Calculated properties

optPBE-vdW predicts that TaNiGa (112̄0) (P6̄m2, No. 187) (4.1 Å film) (remark: doubtful: it includes the strain energy of another functional's geometry) has an E_surf of 1.83 J m-2.

DFT-r2SCAN predicts that IrGaAl₄ (010) (I4₁/amd, No. 141) (8.4 Å film) has an E_surf of 1.44 J m-2.